Computed values

antifluorite Mg2Sn in Fm-3m, (110) surface, 9.5 Å film / DFT (LDA) / ionisation energy: 3.9 eV
SiGe in Pmm2, (010)-oriented surface, 13.9-Å-thick slab passivated with hydrogen / DFT-PBE / ionisation energy: 4.5 eV
N-phase sodium niobate, (11-20)-oriented surface, film thickness 8.1 Å / DFT (LDA) / ionisation energy: 7.5 eV
BN, sheet / DFT-PBE / ionisation energy: 5.8 eV
Ta2O5 in Cmmm, (010) surface, 6.6 Å film / PBE0@PBE / ionisation energy: 7.2 eV
Ga2TeSe in R3m, 2D sheet, layer count 3 / PBE+D3(BJ) (remark: doubtful) / ionisation energy: 4.4 eV
BeZn2S2Se in P3m1, (11-20)-oriented surface, film thickness 5.6 Å / WC / ionisation energy: 6.0 eV
InGaS2 in Pmn21, (100) surface, 7.5 Å film / HSE06@PBE / ionisation energy: 6.4 eV